First-principles data

compound, space group, system, method, calculated widest DOS gap near the Fermi level E_F [eV], calculated ε(lowest unoccupied) − ε(highest occupied) [eV], total spin magnetic moment of the cell [Bohr magnetons], largest atomic spin magnetic moment [Bohr magnetons], measured
cubic Cu2O, No. 224, "ruthenium incorporated on the copper sublattice, 1 in 16", CAM-B3LYP, 3.696, 3.696, 2.998, 2.157, undoped Cu2O (Pn-3m): band gap = 2.2 eV (0 K)